Crystal	Space group	Theory	Remark	Bulk modulus B<sub>0</sub> [GPa]
MgBeGe<sub>2</sub>As<sub>4</sub>	I-4	DFT-PBEsol	-	65
Bi<sub>2</sub>O<sub>2</sub>Te	Fmmm	PET-OMAD-S (machine-learned potential)	-	78
PbB<sub>2</sub>ZrSO<sub>5</sub>	P1	SevenNet-l3i5 (machine-learned potential)	-	53
Rb<sub>2</sub>PbSe<sub>2</sub>O<sub>8</sub>	R-3m	DFT-PBEsol	-	39
YLaSi<sub>2</sub>	Amm2	PET-OMat-S (machine-learned potential)	-	77
IrPtNi2Si2	P4mm	SevenNet-l3i5 (machine-learned potential)	-	264
MgMo<sub>2</sub>Au<sub>3</sub>	P4/mmm	SevenNet-l3i5 (machine-learned potential)	-	148
Pt<sub>2</sub>SO	Fmmm	DFT-r2SCAN	-	163
Ba<sub>2</sub>TlSbO<sub>6</sub>	I4/m	DFT-HSE06	doubtful: the cell is unstable against strain in DFT	135
RbBaP	P6<sub>3</sub>/mmc	GAM	-	24
Ti<sub>6</sub>InBi	Pm-3	PET-OMAD-S (machine-learned potential)	-	107
MgPtCu<sub>4</sub>	F-43m	EAM (force field)	-	119
Ti<sub>2</sub>Zr<sub>4</sub>N<sub>3</sub>	Cm	PET-OMAD-S (machine-learned potential)	-	170
Au<sub>3</sub>TaSe<sub>4</sub>	P-43m	DFT-r2SCAN	-	33
CuGeSiP<sub>3</sub>	Cm	PET-OMAD-S (machine-learned potential)	-	94
VMoP<sub>2</sub>	Pmc2<sub>1</sub>	PET-MAD-S 1.6 (machine-learned potential)	-	162
Fe<sub>2</sub>MnPd	Cmmm	PET-OMat-S (machine-learned potential)	not the ground state	106
SrCuAgSiSSe<sub>3</sub>	P1	MACE-MPA-0 (machine-learned potential)	-	40
Sr<sub>3</sub>Se<sub>2</sub>Te	P-3m1	DFT (LDA)	-	46
Ca<sub>4</sub>SnPbTe<sub>6</sub>	C2/m	DFT (LDA)	-	46
Ag2CuPS4	I-4	DFT-PBEsol	-	76
Ba5SrO2S4	C2/m	SevenNet-0 (machine-learned potential)	-	45
Ra<sub>2</sub>SrCaBr<sub>8</sub>	C2/m	DFT-PBEsol	-	29
HfNi<sub>2</sub>Cu	I4/mmm	DFT-PBEsol	-	185